DFT (r2SCAN) gives B4NP2As (space group #38) (at p = 12 GPa) a volume of 10.1 Å^3/atom.
DFT (PBEsol) gives Ti4Al2CN (space group #164) (under uniaxial strain of -1% in the [1-100] direction) a D(E) averaged from about 0.2 eV below to about 0.2 eV above E_F of 0.449 states/eV per atom, an E_strain of 1.192 meV per atom and a uniaxial stress (tension positive) of -2.839 GPa.